Calculated properties

rev-vdW-DF2 run on one nitrogen atom adsorbed on a 1T-phase SnS2 monolayer (remark: the same calculation in r2SCAN+rVV10 missed its lab check on barriers; the adatom is metastable, as it's lower once it enters or rearranges the surface; it may sink or react before it hops) finished: hopping diffusion barrier in the easiest direction = 0.987 eV
rev-vdW-DF2 run on bare Pt(111), ordered monolayer of the phosphonic acid C2H7O3P (R-PO(OH)2 → RPO3H* + ½ H2, R = ethyl), 4.28 molecules per nm², 2 per cell (remark: this kind of calculation missed its lab check; such changes were mostly too negative) finished: change in work function on coating = -2.09 eV
r²SCAN ΔSCF on r²SCAN+rVV10 geometries run on clean m-HfO2(-111), surface O atom (bonded to 2 Hf, and to Si of the adsorbate; 0.1 Å above the adsorbate-free surface's top heavy atom) beside reacted SiMe2Cl2 (split into C2H6ClSi (on Hf and O) and Cl (on Hf)), coverage 0.76 per nm² (remark: its lab check passed, but had no case like this; other products may be lower) finished: core-level O 1s binding energy (from the vacuum level of the adsorbate-free surface, calibrated to one measured line) = 536.54 eV, core-level O 1s binding-energy shift (relative to the substrate's own line) = 1.05 eV, initial-state part of the O 1s shift (relative to the substrate's own line) = 0.36 eV, final-state (screening) part of the O 1s shift (relative to the substrate's own line) = 0.69 eV
r2SCAN run on amorphous Ga2O3, O atom (bonded to 3 Ga; 2.82 Å from the defect) at an O vacancy (charge 0; the missing O was bonded to 3 Ga; nearest metals Ga at 1.4 Å, Ga at 1.8 Å, Ga at 2.2 Å, Ga at 2.8 Å and Ga at 3.0 Å) (remark: not checked against measurements; a learned potential made the glass; with the core hole its sign may differ) finished: initial-state O 1s binding-energy shift (relative to its element's mean in the defect-free film) = -0.39 eV, initial-state O 1s binding-energy shift (relative to the same atom without the defect) = 0.02 eV
r²SCAN on r²SCAN+rVV10 geometries run on hydroxylated wurtzite ZnO(0001), with 5.6 bridging OH per nm², surface Zn atom (bonded to 4 O; 1.4 Å below the adsorbate-free surface's top heavy atom) beside intact adsorbed SiMe3(NMe2), coverage 0.92 per nm² (remark: the slab has an unscreened polarization field; a bond of the surface opens) finished: Bader charge of Zn (ground state) = 1.28 e, Bader charge of Zn (with the core hole, counting its charge) = 1.86 e
optB88-vdW//rev-vdW-DF2 run on the reaction Ru(acac)2(CO)2* → Ru(acac)2(CO)* + CO* on Al-terminated RuAl(100) precovered with 4.3 C2H5 per nm², 1.61 nm² cell, acac: acetylacetonate (remark: the same calculation in rev-vdW-DF2 missed its lab check on clean surfaces' barriers; it binds differently on the clean surface) finished: energy of the transition state less that on the clean surface, both relative to the gas = 2.66 eV
r2SCAN run on amorphous In-Ga-Zn-O (In:Ga:Zn = 2:1:3), O atom (bonded to 2 Ga and 1 Zn; 3.15 Å from the defect) at an O vacancy holding one H (charge -1; as H on metal; the missing O was bonded to 3 In; nearest metals In at 2.1 Å, In at 2.6 Å, In at 2.6 Å, Ga at 2.6 Å and Ga at 3.1 Å) (remark: not checked against measurements; a learned potential made the glass; the structure isn't a minimum in HSE06; it may ionize in a larger cell; metals trap two of the electrons, and in HSE06 such forms are almost never as stable as charge +1; without the cell's charged background, about 0.2 eV higher per unit of positive charge; with the core hole its sign may differ) finished: initial-state O 1s binding-energy shift (relative to its element's mean in the defect-free film) = -0.57 eV, initial-state O 1s binding-energy shift (relative to the same atom without the defect) = -0.01 eV
a mean-field microkinetic model on rev-vdW-DF2 (worse than guessing on published processes) run on three-step thermal ALD of W on the W(110) surface with sequential W(CO)6, O2 and H2 exposures, doses: 10 Pa for 2 s then 100 Pa for 10 s then 100 Pa for 10 s, with 5 s purges (remark: this model missed its lab check; the model has no sink for the precursor's carbon, so any that stays limits growth; saturation is unsure, as dense layers rebuild the surface; no growth of W, with solid W17O47 favoured; that may be false, as this functional puts deposition too far uphill) finished: net W growth per cycle (100 °C) = 0.12 atoms/nm²
rev-vdW-DF2 run on SiO2(101) (α-cristobalite, 4.9 single silanols/nm²), band of the rock of CH3 bonded to Si (mixed with the antisymmetric Si-C stretch of CH3 bonded to Si; motion of the slab's own bonds; the 3rd highest in wavenumber of 3 such; 2 modes per cell) at the reacting site before the step O-SiMe3* + ZrCp(NMe2)3 → O-Zr(C5H5)(NMe2)2* + SiMe3(NMe2) (earlier: SiMe3(NMe2) binds at O-H and loses NMe2 as HNMe2), 1.6 nm² cell (remark: not checked against measurements; less sure, as it couples to atoms that were held) finished: infrared intensity (per cell, field normal to the surface) = 0.2 km/mol
r2SCAN run on Cu (copper) (space group Fm-3m), substitutional iridium (Ir(Cu)), 108-site supercell finished: Bader charge of Ir = -0.69 e, shortest Ir-Cu distance = 2.56 Å, displacement of Ir off the lattice site = 0.00 Å, coordination number of Ir = 12, relaxation volume = 4.3 Å³, isotropic value of the elastic dipole tensor = 4.3 eV
r2SCAN run on low-density a-InGaZnO4 model with ρ = 4.75 g·cm⁻³, 9 non-hydroxyl O atoms (those within 4 Å of the defect) at two interstitial H from a split H2 (charge 0; as one H on metal and a hydroxyl; the metals nearest to either H are In at 1.7 Å, Zn at 2.4 Å, Zn at 2.4 Å, In at 2.8 Å and Zn at 3.4 Å) (remark: not checked against measurements; a learned potential made the glass; the structure isn't a minimum in HSE06) finished: mean initial-state O 1s binding-energy shift (relative to the same atoms without the defect) = 0.12 eV
DD-PBE0 on HSE06 geometries run on 4H-silicon carbide, beryllium replacing carbon (Be(C)), 4H polytype, charge +1, spin 3/2, on the quasi-cubic site of C, about C3v symmetry, nucleus: Si with 3 C at 1.85 Å and 1 Be at 2.11 Å, 2.11 Å from the atom with the most spin (remark: this charge is never the stable one; the isotropic part lacks core polarization) finished: isotropic ²⁹Si hyperfine coupling a = -20.1 MHz, axial ²⁹Si hyperfine coupling b (A∥ = a + 2b) = -13.0 MHz
ωB97M-V/SMD//B3LYP-D4 run on Ge-N bond-breaking reaction in wet etching of an oxidized germanium nitride surface (modeled as the cluster GeF3-NH2) by aqueous HF, 3 further explicit waters, etchant at 1 mol/L, an alternative to the lowest path found, associative path (remark: this method missed its lab check) finished: Gibbs energy barrier at 25 °C (largest rise from the reactants or any minimum reached first) = 93.2 kJ/mol
HSE06 run on O vacancy near the Al2O3/As-terminated GaAs(001) interface, 1.8 Å into the amorphous Al2O3 from interface 1, the upper As-terminated (001) face of GaAs against Al2O3, at a site bonded to 3 Al (remark: one site in one model; this method missed its lab check) finished: isotropic Al-27 hyperfine coupling of the atom with the most spin (charge state -1) = 548.9 MHz
ωB97X-D3(BJ) run on protonolysis reaction Pt(NH2)Cl(CO)2(g) + NH3(g) → Pt(NH2)2(CO)2(g) + HCl(g) finished: Pt-Cl distance (reacting bond in the first reactant) = 2.30 Å, Pt-Cl Mayer bond order (reacting bond in the first reactant) = 0.78, Hirshfeld charge on the Pt in the first reactant = 0.34 e, H-N distance (reacting bond in the second reactant) = 1.01 Å, H-N Mayer bond order (reacting bond in the second reactant) = 1.00
HISS run on argutite (germanium dioxide), rhodium replacing germanium (Rh(Ge)), net spin 1 μB at charge 0 and 0 μB at charge -1 (remark: such values missed their lab check) finished: emission width at 0 K (electron capture at charge 0) = 0.61 eV, emission width at 0 K (hole capture at charge -1) = 0.60 eV
HSE06 ΔSCF run on SiO2 on InGaZnO4 (both amorphous), added O atom (bonded to 1 Zn at 1.88 Å, 1 Ga at 1.90 Å and 1 In at 2.01 Å; 1.8 Å into the amorphous InGaZnO4 from the interface) at interstitial O (charge -2; 1.8 Å into the amorphous InGaZnO4 from the interface) in a stack (remark: atoms' shifts narrowly missed their lab check; one small model of the interface; includes a wider rearrangement of the stack) finished: core-level O 1s binding-energy shift (relative to the mean line inside the amorphous InGaZnO4 without the defect) = -1.34 eV
RPBE run on normal Al-O bond in the near-interface region of Al2O3 on Ge(001), 0.9 Å into the amorphous Al2O3 from interface 1, the upper (001) face of Ge against Al2O3, total charge 0, reaction: Al-O + H2O → Al-OH + H-O (remark: one path at one site in one model; an end point may not be fully relaxed; more than one step, with one saddle converged; the path dips below its start; not checked against measurements) finished: forward barrier = 0.71 eV
HISS + transition-state theory with a kT/h prefactor run on native N atom near the interface of Si3N4 on Si(001), 0.1 Å into the Si from interface 1, total charge +1, reaction: H in a bond of the channel → H on the interface's N (remark: one path at one site in one model; not checked against measurements) finished: log10 of the zero-point-corrected forward rate per second (at 125 °C) = -2.7, log10 of the zero-point-corrected forward rate per second (at 400 °C) = 3.9
LAK on r²SCAN geometries run on amorphous In-Ga oxide (In:Ga = 3:1), O atom (bonded to 3 In; 1.93 Å from the defect) at interstitial H (charge -1; as a hydroxyl; nearest metals In at 2.4 Å, Ga at 2.6 Å, In at 2.6 Å, In at 2.7 Å and In at 2.8 Å) (remark: such values missed their lab check; a learned potential made the glass; it may ionize in a larger cell; metals trap two of the electrons, and in HSE06 such forms are almost never as stable as charge +1) finished: quadrupole coupling C_Q of ¹⁷O = 4.35 MHz
LAK on r²SCAN geometries run on amorphous In-Zn-O with In:Zn = 1:2, O atom (bonded to 1 In and 3 Zn; 3.22 Å from the defect) at an O vacancy holding one H (charge +1; as H on metal; the missing O was bonded to 4 Zn; nearest metals Zn at 1.8 Å, Zn at 1.8 Å, Zn at 2.0 Å, Zn at 2.4 Å and Zn at 3.1 Å) (remark: such values missed their lab check; a learned potential made the glass) finished: quadrupole coupling C_Q of ¹⁷O = 3.24 MHz
LAK ΔSCF on r²SCAN geometries run on amorphous In-Ga oxide (In:Ga = 2:1), In atom (neighbours O at 2.11, 2.16, 2.32, 2.33 and 2.38 Å; H at 1.85 Å; nearest metal In at 3.28 Å; 1.85 Å from the defect) at interstitial H (charge -1; as H on metal; nearest metals In at 1.8 Å, In at 2.0 Å, In at 2.1 Å, Ga at 3.2 Å and In at 3.5 Å) (remark: not checked against measurements; a learned potential made the glass; usually not the lowest form at this charge; without the cell's charged background, about 0.2 eV higher per unit of positive charge) finished: core-level In 3d binding-energy shift (relative to its element's mean in the defect-free film) = 0.13 eV
r²SCAN on HSE06 geometries run on cubic yttrium oxide (space group Ia-3), germanium-germanium pair (Ge(Y)–Ge(Y)), charge -1, spin 1/2, on the Y site with 6 O at a mean 2.28 Å and the Y site with 6 O at a mean 2.28 Å, about C1 symmetry (remark: this charge is never the stable one) finished: net spin on all the Ge atoms = 0.49 electrons, net spin on all the O atoms = 0.49 electrons, net spin on all the Y atoms = 0.02 electrons
TASK on r²SCAN geometries run on MgZnO2 (Pmc21) with Mo on 6.25% of the Zn sites (1.3×10²¹ cm⁻³), ordered alloy, periodic array of neutral dopants, at the undoped r2SCAN lattice, site symmetry 1, no spin-orbit coupling (remark: not checked against measurements; another form is close in energy, and other methods may prefer it) finished: calculated mean energy of the fourth-lowest majority-spin Mo d level in the gap (above the valence band edge) = 3.21 eV, calculated bottom of the fourth-lowest majority-spin Mo d level in the gap (above the valence band edge) = 3.17 eV, calculated top of the fourth-lowest majority-spin Mo d level in the gap (above the valence band edge) = 3.22 eV, filling of the fourth-lowest majority-spin Mo d level in the gap = 100 %, share on Mo of the fourth-lowest majority-spin Mo d level in the gap = 72 %